Simulation summary

With DFT (r2SCAN), we obtain for an added strontium atom in sp²-hybridized amorphous BN (q = +2, average of the lowest-energy sites of the cells) (remark: this method missed its lab check; the glass is a bond-switching model) a distance from Sr to its nearest atom of 2.54 Å.